{"formula": "NTi", "case": "ε_biax = +1.5% in the (110) plane, all other strains zero", "xc": "RPBE", "DOS near EF (about ±0.2 eV) [states/eV per atom]": 0.445, "average vF [10⁵ m/s]": 6.754}
{"formula": "anti-CdI2-type OTi2", "sg": "P-3m1, trigonal", "case": "under 6 GPa pressure", "xc": "GGA-PBE", "DOS near EF (about ±0.2 eV) [states/eV per atom]": 0.352, "average vF [10⁵ m/s]": 3.852}
{"formula": "orthorhombic Ca2SbSn", "sg": "Amm2, orthorhombic", "case": "(010) in-plane biaxial strain of +1.6%", "xc": "LDA", "DOS near EF (about ±0.2 eV) [states/eV per atom]": 0.585, "average vF [10⁵ m/s]": 4.866, "⟨σ∥⟩ (tension positive) [GPa]": 1.294}
{"formula": "RuNi2Sn", "sg": "Fm-3m", "xc": "PW91", "DOS near EF (about ±0.2 eV) [states/eV per atom]": 1.195, "average vF [10⁵ m/s]": 1.592}
{"formula": "monoclinic Ge2IrNi2PdSi2", "sg": "Pm, monoclinic", "case": "(001) in-plane biaxial strain of -1.5%", "xc": "GGA-PBEsol", "DOS near EF (about ±0.2 eV) [states/eV per atom]": 0.310, "strain energy [meV/atom]": 5.382, "⟨σ∥⟩ (tension positive) [GPa]": -4.245}
{"formula": "cubic AgCd", "sg": "Pm-3m, cubic", "xc": "RPBE", "DOS near EF (about ±0.2 eV) [states/eV per atom]": 0.273, "average vF [10⁵ m/s]": 14.26, "G_VRH [GPa]": 14.68, "polycrystalline Young's modulus (Hill) [GPa]": 40.74, "C11 [GPa]": 63.34, "C12 [GPa]": 59.04}
{"formula": "rhombohedral MgP2Rh", "sg": "R3m, rhombohedral", "xc": "LDA", "DOS near EF (about ±0.2 eV) [states/eV per atom]": 0.537, "average vF [10⁵ m/s]": 4.931}
{"formula": "trigonal Se3TaTeW", "sg": "P3m1, trigonal", "xc": "vdW-DF", "DOS near EF (about ±0.2 eV) [states/eV per atom]": 0.470}
{"formula": "MgPtAgGa", "sg": "F-43m", "case": "at 8 GPa", "xc": "GGA-PBEsol", "DOS near EF (about ±0.2 eV) [states/eV per atom]": 0.295, "average vF [10⁵ m/s]": 10.87}
{"formula": "MoCo2Al", "sg": "P4/mmm", "case": "on the lattice of TiCo2Al", "xc": "GGA-PBE", "DOS near EF (about ±0.2 eV) [states/eV per atom]": 0.665, "average vF [10⁵ m/s]": 2.670, "spin polarisation of the electronic states near the Fermi level [%]": 73.40, "maximum atom-resolved spin moment [μB]": 1.167}
{"formula": "trigonal NiPtRu2", "sg": "P3m1, trigonal", "xc": "LDA", "DOS near EF (about ±0.2 eV) [states/eV per atom]": 1.363, "average vF [10⁵ m/s]": 3.029}
{"formula": "tetragonal CrN5Zr4", "sg": "I4/m, tetragonal", "xc": "LDA", "DOS near EF (about ±0.2 eV) [states/eV per atom]": 0.435, "spin polarisation of the electronic states near the Fermi level [%]": 23.72, "maximum atom-resolved spin moment [μB]": 2.665}
{"formula": "tetragonal Na5NiO2S", "sg": "P4/mmm, tetragonal", "case": "(100) in-plane biaxial strain of -1%", "xc": "GGA-PBEsol", "DOS near EF (about ±0.2 eV) [states/eV per atom]": 0.611, "spin polarisation of the electronic states near the Fermi level [%]": -100, "maximum atom-resolved spin moment [μB]": 0.773, "strain energy [meV/atom]": 1.370, "⟨σ∥⟩ (tension positive) [GPa]": -1.125}
{"formula": "MnRuAs", "sg": "P-62m", "case": "-3% biaxial strain in the (0001) plane", "xc": "LDA", "DOS near EF (about ±0.2 eV) [states/eV per atom]": 0.771, "spin polarisation of the electronic states near the Fermi level [%]": 3.32, "maximum atom-resolved spin moment [μB]": 3.305}
{"formula": "Ni3Ir", "sg": "Pmm2", "case": "on the lattice of Ru3Ir", "xc": "AM05", "DOS near EF (about ±0.2 eV) [states/eV per atom]": 1.948, "average vF [10⁵ m/s]": 1.664, "spin polarisation of the electronic states near the Fermi level [%]": -55.28, "maximum atom-resolved spin moment [μB]": 0.806}
{"formula": "rhombohedral AlAs2CuLi2", "sg": "R3m, rhombohedral", "case": "under 2.5 GPa pressure", "xc": "GGA-PBEsol", "DOS near EF (about ±0.2 eV) [states/eV per atom]": 0.069}